DFT results

LC-ωPBE-D3(BJ)/SMD//B3LYP-D4 predicts that the aqueous cleavage of the Si-O bond of Si(OH)2F-OH by two HF (3 additional explicit water molecules, 1 M preassociated etchant, associative pathway) (remark: this method missed its lab check) has a Gibbs energy barrier at 25 °C (largest rise from the reactants or any minimum reached first) of 46.7 kJ/mol and a log10 of the Eyring rate per bond in s⁻¹ (25 °C, 1 mol/L of preassociated etchant) of 4.6. LC-ωPBE-D3(BJ)/SMD//B3LYP-D4 gives the aqueous cleavage of the Si-N bond of Si(CH2SiH3)(OH)2-NHSiH3 (a cluster model of SiCN) by HF with HCl (3 further explicit waters, etchant at 1 mol/L, its parts already together, associative path) (remark: this method missed its lab check; ωB97M-V's Si-N barriers are far below those from measured etch rates) a Gibbs energy barrier at 25 °C (largest rise from the reactants or any minimum reached first) of 27.3 kJ/mol and a log10 of the Eyring rate per bond in s⁻¹ (25 °C, 1 mol/L of preassociated etchant) of 8.0.